DFT results

At the TASK level, Li12BiSb3 (space group No. 221) shows an electron effective mass m* of 0.32 m0. According to vdW-DF-cx, KCuAgBiCl6 (space group No. 146) (remark: doubtful: it relaxed to a cell whose proportions differ from the given one's by over 8%) has an electron effective mass m* of 0.89 m0. At the r²SCAN+D3(BJ)-ATM level, Cd5MgS4Te2 (space group No. 25) shows an electron effective mass m* of 0.15 m0. According to GGA-PBEsol, BeZn3S4 (space group No. 156) has an electron effective mass m* of 0.21 m0. According to SOGGA11, CaPbSeO6 (space group No. 149) has an electron effective mass m* of 0.58 m0. According to AM05+U, zinc metasilicate (space group No. 38) has an electron effective mass m* of 0.43 m0. At the DFT-LDA level, LaAgSe2 (space group No. 10) shows an electron effective mass m* of 0.28 m0. According to GGA-PBEsol, K2TeBr4I2 (space group I4/m) has an electron effective mass m* of 0.54 m0. According to TASK, NaMgCuF6 (space group No. 149) (remark: doubtful) has an electron effective mass m* of 7.67 m0. According to r²SCAN, CsAuTe3 (space group No. 15) has an electron effective mass m* of 0.70 m0. At the GGA-PBEsol level, Pb2BiNbO6 (space group C2/m) shows an electron effective mass m* of 0.44 m0. At the DFT-LDA level, K3TlF4 (space group No. 221) shows an electron effective mass m* of 0.63 m0. At the r²SCAN+rVV10 level, Ga5AlSb5As (space group No. 156) (remark: doubtful: the gap is so narrow that the bands may be inverted) shows an electron effective mass m* of 0.10 m0. At the HSE06+D3(BJ) level, InGaAt6 (space group No. 5) shows an electron effective mass m* of 0.57 m0. At the AK13 level, CsTaTeO6 (space group No. 149) (remark: doubtful) shows an electron effective mass m* of 0.91 m0. According to mBEEF, Ca2TiPbO6 (space group No. 225) has an electron effective mass m* of 0.37 m0. At the r²SCAN level, Ba2AuInO4 (space group No. 123) shows an electron effective mass m* of 0.31 m0. At the MS2 level, Na2Al2SeS3 (space group No. 1) shows an electron effective mass m* of 0.30 m0. According to r²SCAN, Cd2Mg2STe3 (space group No. 38) has an electron effective mass m* of 0.18 m0. According to MS2, TiAuAl (space group F-43m) has an electron effective mass m* of 0.55 m0. According to GGA-PBEsol, AgAuC2N2S2 (space group No. 31) has an electron effective mass m* of 0.84 m0. According to r²SCAN, CdSb2 (space group No. 33) has an electron effective mass m* of 0.13 m0. At the optB88-vdW level, Sr2CdAsSb (space group No. 36) shows an electron effective mass m* of 0.08 m0. At the optB88-vdW level, Au2WS4 (space group I-42m) shows an electron effective mass m* of 0.46 m0. According to r²SCAN, Ca3CdO4 (space group No. 221) has an electron effective mass m* of 0.27 m0. At the TASK level, Ca2GeTe3 (space group No. 164) shows an electron effective mass m* of 0.38 m0. At the r²SCAN+D3(BJ)-ATM level, SrCaSn3O8 (space group No. 8) shows an electron effective mass m* of 0.37 m0. According to r²SCAN, MgPb2SnTe4 (space group C2/m) has an electron effective mass m* of 0.21 m0. At the DFT-LDA level, K2YBiS4 (space group No. 10) shows an electron effective mass m* of 0.39 m0. According to r²SCAN, Al3NPAs (space group No. 44) has an electron effective mass m* of 0.22 m0. At the r²SCAN level, LaYSe4 (space group No. 12) shows an electron effective mass m* of 0.91 m0. According to GGA-PBEsol, SrLuAgS3 (space group No. 63) has an electron effective mass m* of 0.65 m0.